Compound; Space group; Method; Remark; ΔH_mix relative to VTe₂ (P3̄m1) and VSe₂ (P3̄m1) [meV atom⁻¹]
VTeSe; P2/m; DFT (LDA); doubtful: it includes the strain energy of another functional's geometry; 5.286